Calculated properties

PuNa₃O₄ (space group Fmmm), neutral interstitial Ar, 32-atom simulation cell by LDA+U → total spin moment per cell 12 Bohr magnetons, maximum site-projected spin moment 2.956 Bohr magnetons
LaKS₂ (space group R-3m), Ti-on-La substitution, 1 in every 7 substituted by DFT (PBEsol) → total spin moment per cell 1 Bohr magnetons, maximum site-projected spin moment 0.736 Bohr magnetons
K2NiF4-type SnBa₂O₄, As-on-O substitution (next to 1 Sn), 1 in every 20 substituted by HSE06 hybrid DFT → total spin moment per cell 1 Bohr magnetons, maximum site-projected spin moment 0.473 Bohr magnetons
Al₄N₃P (space group Pm), Si-on-N substitution (site 2 of 3), 1 in every 12 substituted by LAK → total spin moment per cell 1 Bohr magnetons, maximum site-projected spin moment 0.216 Bohr magnetons
ZnCd₇Se₅Te₃ (space group Pm), P-on-Se substitution (site 2 of 5), 1 in every 10 substituted by r2SCAN meta-GGA (remark: doubtful: the moment doesn't fit the electron count, so bands are partly filled on this k-mesh) → total spin moment per cell 0.552 Bohr magnetons, maximum site-projected spin moment 0.157 Bohr magnetons
In₂Ge₂O₇ (space group Fd-3m), Cu-on-Ge substitution, 1 in every 8 substituted by r2SCAN meta-GGA → total spin moment per cell 1 Bohr magnetons, maximum site-projected spin moment 0.483 Bohr magnetons
KCrC₄H₄O₁₀ (space group C2/m), neutral interstitial F, 40-atom simulation cell by MGGAC → total spin moment per cell 5.008 Bohr magnetons, maximum site-projected spin moment 2.865 Bohr magnetons
chalcopyrite MgSiAs₂, Sn-on-As substitution, 12.5% Sn substitution by r2SCAN meta-GGA → total spin moment per cell 1 Bohr magnetons, maximum site-projected spin moment 0.207 Bohr magnetons
ordered KTe₀.₅Se₁.₅ (space group P2₁/c), Sb-on-Se substitution (site 3 of 3), 1 in every 12 substituted by DFT (PBEsol) (remark: doubtful) → total spin moment per cell 0.331 Bohr magnetons, maximum site-projected spin moment 0.052 Bohr magnetons
Al₅Ga₂Sb₇ (space group R3m), Pb-on-Al substitution (site 3 of 5), 6.67% Pb substitution by DFT-LDA (remark: doubtful) → total spin moment per cell 0.000 Bohr magnetons, maximum site-projected spin moment 0.000 Bohr magnetons
SnSr₂O₄ (space group P4₂/ncm), Bi-on-Sn substitution, 1 in every 4 substituted by DFT (PBEsol) (remark: doubtful) → total spin moment per cell 0.373 Bohr magnetons, maximum site-projected spin moment 0.067 Bohr magnetons
trirutile-type Ta₂NiO₆, Mo-on-Ni substitution, 1 in every 4 substituted by PBEsol+SOC → total spin moment per cell 7.989 Bohr magnetons, maximum site-projected spin moment 2.223 Bohr magnetons, max. abs. orbital moment on a single atom 0.135 Bohr magnetons